DFT results

BaB$_4$S$_7$ in Pmn2$_1$ by r²SCAN → largest longitudinal e 0.31 C/m², largest longitudinal d 2.3 pC/N, largest shear d 2.7 pC/N, size of hydrostatic d 0.1 pC/N, largest longitudinal g 26.3 mV m/N, largest thickness coupling k2 0.7 %
Sn$_2$ZnBeAs$_4$ in I$\bar{4}$2m by r²SCAN → largest longitudinal e 0.07 C/m², largest longitudinal d 0.7 pC/N, largest shear d 1.4 pC/N, size of hydrostatic d 0.0 pC/N, largest longitudinal g 5.2 mV m/N, largest thickness coupling k2 0.0 %
LiGa(SeO3)2 in I-42d by r²SCAN → largest longitudinal e 0.14 C/m², largest longitudinal d 3.0 pC/N, largest shear d 9.5 pC/N, size of hydrostatic d 0.0 pC/N, largest longitudinal g 46.4 mV m/N, largest thickness coupling k2 0.4 %
NdKP$_4$O$_{12}$ in P2$_1$ by r²SCAN → largest longitudinal e 0.33 C/m², largest longitudinal d 4.4 pC/N, largest shear d 5.7 pC/N, size of hydrostatic d 3.8 pC/N, largest longitudinal g 69.7 mV m/N, largest thickness coupling k2 1.9 %
ZnHgSe$_2$ in Pna2$_1$ by r²SCAN+rVV10 and r²SCAN → largest longitudinal e 0.29 C/m², largest longitudinal d 5.2 pC/N, largest shear d 10.4 pC/N, size of hydrostatic d 1.3 pC/N, largest longitudinal g 38.1 mV m/N, largest thickness coupling k2 0.6 %
WSe$_2$ in P$\bar{6}$m2 by r²SCAN+rVV10 and r²SCAN → largest longitudinal e 0.17 C/m², largest longitudinal d 1.1 pC/N, largest shear d 2.2 pC/N, size of hydrostatic d 0.0 pC/N, largest longitudinal g 8.5 mV m/N, largest thickness coupling k2 0.1 %
CrHPO$_3$·2H$_2$O in P2$_1$2$_1$2$_1$ by r²SCAN+U and HSE06 → largest longitudinal e 0.09 C/m², largest longitudinal d 1.7 pC/N, largest shear d 9.0 pC/N, size of hydrostatic d 0.0 pC/N, largest longitudinal g 39.1 mV m/N, largest thickness coupling k2 0.3 %
ZnCdTeSe in R3m by r²SCAN+rVV10 and r²SCAN → largest longitudinal e 0.13 C/m², largest longitudinal d 2.2 pC/N, largest shear d 3.7 pC/N, size of hydrostatic d 0.1 pC/N, largest longitudinal g 24.5 mV m/N, largest thickness coupling k2 0.2 %
HfBaGe$_2$O$_7$ in C2 by r²SCAN → largest longitudinal e 0.42 C/m², largest longitudinal d 4.9 pC/N, largest shear d 14.7 pC/N, size of hydrostatic d 3.6 pC/N, largest longitudinal g 42.4 mV m/N, largest thickness coupling k2 1.5 %
InCa$_3$Na$_3$P$_4$ in P6$_3$mc by r²SCAN → largest longitudinal e 0.39 C/m², largest longitudinal d 6.3 pC/N, largest shear d 9.7 pC/N, size of hydrostatic d 1.9 pC/N, largest longitudinal g 42.8 mV m/N, largest thickness coupling k2 1.2 %
LaSrAsTe in R3m by r²SCAN+rVV10 and r²SCAN → largest longitudinal e 0.19 C/m², largest longitudinal d 1.9 pC/N, largest shear d 3.8 pC/N, size of hydrostatic d 0.2 pC/N, largest longitudinal g 15.5 mV m/N, largest thickness coupling k2 0.2 %
Sn$_4$CaSr$_3$O$_{12}$ in Pm by r²SCAN → largest longitudinal e 0.17 C/m², largest longitudinal d 1.1 pC/N, largest shear d 2.0 pC/N, size of hydrostatic d 0.1 pC/N, largest longitudinal g 8.2 mV m/N, largest thickness coupling k2 0.1 %
LiP5 in Pna21 by r²SCAN → largest longitudinal e 0.51 C/m², largest longitudinal d 9.1 pC/N, largest shear d 23.9 pC/N, size of hydrostatic d 4.8 pC/N, largest longitudinal g 59.6 mV m/N, largest clamped film e31f 0.71 C/m²
Al$_2$VO$_7$B$_2$ in R32 by r²SCAN+U and HSE06 → largest longitudinal e 0.18 C/m², largest longitudinal d 1.2 pC/N, largest shear d 2.5 pC/N, size of hydrostatic d 0.0 pC/N, largest longitudinal g 24.6 mV m/N, largest thickness coupling k2 0.3 %
CdGeAsP in Cc by r²SCAN → largest longitudinal e 0.08 C/m², largest longitudinal d 0.8 pC/N, largest shear d 3.1 pC/N, size of hydrostatic d 0.5 pC/N, largest longitudinal g 5.9 mV m/N, largest thickness coupling k2 0.0 %
CuBSeS in I212121 by r²SCAN → largest longitudinal e 0.09 C/m², largest longitudinal d 0.5 pC/N, largest shear d 2.3 pC/N, size of hydrostatic d 0.0 pC/N, largest longitudinal g 6.5 mV m/N, largest thickness coupling k2 0.0 %